{"compound": "Cs₂TaOCl₅", "space_group": "I4mm", "method": "HSE", "mean electron effective mass [electron masses]": 1.78}
{"compound": "Cu₂AlBS₄", "space_group": "I-4", "system": "ε_biax = +1.6% in the (001) plane, all other strains zero", "method": "GGA-PBEsol", "lowest optical phonon at the zone centre (negative if imaginary) [cm⁻¹]": 87.96}
{"compound": "Fr2CsBiH2F4", "space_group": "I4/mmm", "method": "r2SCAN+D3(BJ)", "volume [Å³ per atom]": 25}
{"compound": "cubic Cs₂NaAlF₆", "system": "(001) in-plane biaxial strain of +1%", "method": "r²SCAN", "calculated smallest direct gap [eV]": 7.951}
{"compound": "ZrTiGeSi3", "space_group": "C2", "method": "PET-OMat-S (machine-learned potential)", "volume [Å³ per atom]": 16}
{"compound": "TaNbWSi₆", "space_group": "P2", "method": "rev-vdW-DF2", "remark": "doubtful: it includes the strain energy of another functional's geometry", "formation energy [eV per atom]": -0.4}
{"compound": "Sr₂Mg₃O₅", "space_group": "Immm", "system": "uniaxial strain ∥ [001]: +0.8%", "method": "HISS", "volume [Å³ per atom]": 13}
{"compound": "CsIF", "space_group": "I4/mmm", "method": "SG4", "remark": "without LO-TO splitting", "highest zone-center phonon frequency [cm⁻¹]": 252}
{"compound": "HfZrGe2", "space_group": "R-3m", "system": "on the lattice of HfTiGe2", "method": "GGA-PBEsol", "resistivity from phonons at 300 K (in the basal plane) [μΩ cm]": 32.44, "resistivity from phonons at 300 K (along c) [μΩ cm]": 24.69, "electron-phonon coupling constant λ": 0.224, "electrons' mean free path at 300 K [nm]": 12.52}
{"compound": "NiSi", "space_group": "P4/nmm", "measured": "NiSi (Pnma): band gap = 0 eV (metallic, no gap)", "method": "HSEsol+SOC", "calculated band gap [eV]": 0.0}
{"compound": "TaW3", "space_group": "Immm", "system": "-1% biaxial strain in the (001) plane", "method": "mBEEF", "density of states within about 0.2 eV of the Fermi level [states/eV per atom]": 0.359, "mean Fermi velocity [10⁵ m/s]": 8.358, "energy relative to the unstrained cell [meV/atom]": 5.249, "mean in-plane stress, positive in tension [GPa]": -5.201}
{"compound": "rock salt strontium sulfide", "measured": "band gap = 4.3 eV (rock salt, indirect)", "method": "B3PW91", "calculated band gap [eV]": 3.9}